First-principles data

When WSeTe (space group No. 12) (-2% biaxial strain in the (100) plane) is calculated with optPBE-vdW, the average volume per atom is 24.6 A^3/atom.
When aluminium orthovanadate (space group No. 216) is calculated with r²SCAN-L, the average volume per atom is 21.0 A^3/atom.
We ran optB88-vdW on BaHOBr (space group No. 186) and found that its average volume per atom is 23.7 A^3/atom.
We ran DFT-PBEsol on Ta3Ti2CN4 (space group No. 187) and found that its average volume per atom is 10.4 A^3/atom.
We ran DFT-PBEsol on Pt2Al (space group No. 36) and found that its average volume per atom is 15.0 A^3/atom.
When In2Ga3AlN6 (space group No. 156) is calculated with MS1, the average volume per atom is 12.6 A^3/atom.
When MgPt6Zn (space group No. 225) is calculated with rSCAN, the average volume per atom is 15.0 A^3/atom.
We ran DFT-r2SCAN on GdSnN (space group No. 129) (at 2 GPa) and found that its average volume per atom is 21.5 A^3/atom.